Simulation summary

tetragonal TiCrSi (P4/nmm, tetragonal) was studied in r2SCAN meta-GGA, where its mean atomic volume equals 14.4 A^3/atom. Within DD-RSH-CAM with spin-orbit coupling, monoclinic HgSeS₂ (C2/c, monoclinic) is found to have a calculated E_gap of 1.90 eV. triclinic Li₃LaI₃Br₃ (P1, triclinic) was studied in r²SCAN+rVV10, where its magnetic moment per atom equals 0.00 μB per atom. Within r2SCAN meta-GGA, Sc2Zr3CSb3 (P63/mcm) is found to have a mass per unit volume of 6.88 g/cc, a crystal binding energy relative to isolated atoms of 5.42 eV/atom and a N(E_F) of 0.423 per eV per atom. cubic Na₃AcO₃ (Pm3̄m, cubic) was studied in DD-r²SCANH with spin-orbit coupling, where its calculated E_gap equals 2.47 eV. rhombohedral RbMoN₂ (R3̄m, rhombohedral) (spin polarisation off) was studied in DFT (PBE), where its bulk modulus K equals 106 GPa. Within r²SCAN0, orthorhombic KAlSi₃O₈ (Pna2₁, orthorhombic) is found to have a formation energy per atom of -3.10 eV/atom. When KAlSi3O8 (orthoclase, C2/m) is measured, the formation enthalpy is -3959.7 kJ/mol. Within PBE0, calcite-type AlBO₃ is found to have a magnetic moment per atom of 0.00 μB per atom. vesignieite (BaCu₃V₂O₈(OH)₂) (C2/m, monoclinic) was studied in r2SCAN meta-GGA, where its mass per unit volume equals 4.69 g/cc, its energy relative to competing phases equals -8 meV/atom and its crystal binding energy relative to isolated atoms equals 4.98 eV/atom. Experimentally, BaCu3V2O8(OH)2 (vesignieite) has a density of 4.604 g/cm³ (single crystal, observed specific gravity). CsHg4Cl5 (Cm) was studied in r²SCAN+rVV10, where its static k value equals 9.8. cubic MgCr₂Te₄ (Fd3̄m, cubic) was studied in r²SCAN+rVV10, where its mass per unit volume equals 5.48 g/cc, its energy relative to competing phases equals 16 meV/atom and its crystal binding energy relative to isolated atoms equals 3.36 eV/atom. YBeZrN3 (Cmcm) was studied in HSE06 hybrid DFT, where its calculated minimum direct band gap equals 1.33 eV. Within r²SCAN+U, orthorhombic Rb₂CdFeF₆ (Immm, orthorhombic) is found to have a mass per unit volume of 4.76 g/cc and an energy relative to competing phases of 0 meV/atom. Within r2SCAN meta-GGA, Li9Ta3N8 (P-3m1) is found to have a mean atomic volume of 9.2 A^3/atom. Within r2SCAN meta-GGA, Fe4Ni5Ge3 (I-4m2) is found to have a shear modulus of elasticity of 49 GPa and a Young's modulus of 136 GPa. Within r²SCAN+rVV10, trigonal Y₂AsI₂ (P3̄m1, trigonal) is found to have a mean atomic volume of 31.6 A^3/atom. Within DFT (PBE), cubic TiW₃ (Fm3̄m, cubic) is found to have a mass per unit volume of 15.56 g/cc, an energy relative to competing phases of 8 meV/atom, a crystal binding energy relative to isolated atoms of 7.68 eV/atom and a N(E_F) of 0.83 per eV per atom. Within r2SCAN meta-GGA, monoclinic Na₂CaPbO₄ (C2/m, monoclinic) is found to have a formation energy per atom of -1.91 eV/atom. tetragonal Th₂Mn₃Ge₂C₂ (I4/mmm, tetragonal) was studied in r2SCAN meta-GGA, where its mass per unit volume equals 8.73 g/cc, its energy relative to competing phases equals 76 meV/atom, its crystal binding energy relative to isolated atoms equals 5.39 eV/atom and its N(E_F) equals 0.43 per eV per atom. ScTiNi2Sn2 (R3m) was studied in r2SCAN meta-GGA, where its mean atomic volume equals 18.2 A^3/atom. LuMnGa (Amm2) was studied in r2SCAN meta-GGA, where its mean atomic volume equals 19.4 A^3/atom. monoclinic NaMnCl₄ (P2₁/c, monoclinic) was studied in r²SCAN+U+rVV10, where its mass per unit volume equals 2.63 g/cc and its energy relative to competing phases equals 19 meV/atom. Within r²SCAN+rVV10, triclinic Cs₅Co₂Fe₂O₉ (P1, triclinic) is found to have a mean atomic volume of 18.9 A^3/atom. Within r2SCAN meta-GGA, hexagonal MoB (P6̄m2, hexagonal) is found to have a mass per unit volume of 7.81 g/cc, an energy relative to competing phases of 617 meV/atom, a crystal binding energy relative to isolated atoms of 5.82 eV/atom and a N(E_F) of 0.85 per eV per atom. In experiments on MoB (phase not stated), the density is 8.8 g/cm³ (X-ray).